DFT results

Q: What does hybrid DFT (HSE06) give for Al₃GaN₄ (space group P3m1)?
A: The net moment is 0.0 μB per atom.

Q: What does r2SCAN+rVV10 give for HgIn2Se2 (space group P-3m1)?
A: The net moment is 0.0 μB per atom.

Q: What does r2SCAN+rVV10 give for BiCa₇F₁₆LiS₄Y₂ (space group Cmcm)?
A: The net moment is 0.0 μB per atom.

Q: What does DFT (r2SCAN) give for AlFeRhTi (space group F-43m)?
A: The net moment is 0.0 μB per atom.

Q: What does DFT (r2SCAN) give for sodium carbodiimide (Na₂CN₂) (space group R-3m)?
A: The net moment is 0.0 μB per atom.

Q: What does DFT (r2SCAN) give for GeLiRuV (space group F-43m)?
A: The net moment is 0.0 μB per atom.

Task: estimate the r2SCAN+U result for AlF₆Fe (space group R-3).
Answer: net moment 0.0 μB per atom

Q: What does r2SCAN+rVV10 give for HfO₄SSb₂ (space group P4/mmm)?
A: The net moment is 0.0 μB per atom.

Task: estimate the r2SCANh result for C₄MgN₈Sr₂Zn (space group Pban).
Answer: net moment 0.0 μB per atom

Task: estimate the DFT (r2SCAN) result for Be₂Ge₂Hf₂Ta (space group Immm).
Answer: net moment 0.0 μB per atom

Q: What does rev-vdW-DF2 give for Sb₂SnTe₄ (space group R-3m)?
A: The net moment is 0.0 μB per atom.

Task: estimate the DFT-PBEsol result for HfNTa (space group P4/nmm).
Answer: net moment 0.0 μB per atom

Task: estimate the DFT-PBEsol result for CaF₃LaO₄W (space group Cc).
Answer: net moment 0.0 μB per atom

Task: estimate the DFT (r2SCAN) result for HfLuN₂ (space group P4/mmm).
Answer: net moment 0.0 μB per atom

Q: What does r2SCAN+U give for CaMn4O5 (space group I-4)?
A: The net moment is 0.0 μB per atom.

Q: What does DFT (r2SCAN) give for K₃N₃Re (space group P6₃/m) (remark: the magnetic order is undecided)?
A: The net moment is 0.0 μB per atom.

Task: estimate the DFT (r2SCAN) result for As₂GaTm₂ (space group P4/nmm) (remark: 4f moments left out).
Answer: net moment 0.0 μB per atom

Q: What does r2SCANh give for KLiSn₂Te₃ (space group Pmn2₁)?
A: The net moment is 0.0 μB per atom.

Q: What does DFT (r2SCAN) give for Cs3KSi4As4Te4 (space group P-43m)?
A: The net moment is 0.0 μB per atom.

Task: estimate the DFT (r2SCAN) result for BMg₂N₃Zn (space group P6₃/mmc).
Answer: net moment 0.0 μB per atom

Q: What does r2SCAN+rVV10 give for ScSbTe3 (space group Pnma)?
A: The net moment is 0.0 μB per atom.

Q: What does r2SCAN+U give for Ag₂NiO₆Te (space group Imma)?
A: The net moment is 0.0 μB per atom.

Task: estimate the hybrid DFT (HSE06) result for CaGaInO₄ (space group P2₁/c).
Answer: net moment 0.0 μB per atom

Q: What does r2SCAN+U give for Be₂CuO₃ (space group P4₂/mmc)?
A: The net moment is 0.0 μB per atom.

Task: estimate the hybrid DFT (HSE06) result for ZnBe3Se4 (space group R3m).
Answer: net moment 0.0 μB per atom

Q: What does r2SCAN+rVV10 give for magnesium thioaluminate (MgAl₂S₄) (space group R-3m)?
A: The net moment is 0.0 μB per atom.

Task: estimate the DFT (r2SCAN) result for AlInO₃ (space group R3m).
Answer: net moment 0.0 μB per atom

Task: estimate the r2SCAN+rVV10 result for MgZnSi2P4 (space group C2).
Answer: net moment 0.0 μB per atom

Q: What does DFT (r2SCAN) give for S₄Sn₅Te (space group Cmc2₁)?
A: The net moment is 0.0 μB per atom.

Q: What does hybrid DFT (HSE06) give for Ba₂Na₃NbP₄ (space group P-3m1)?
A: The net moment is 0.0 μB per atom.

Task: estimate the r2SCAN+rVV10 result for S₃SnTl₂ (space group Pnma).
Answer: net moment 0.0 μB per atom

Q: What does HSE06+D3 give for AlLiO₆Te₂ (space group R3)?
A: The net moment is 0.0 μB per atom.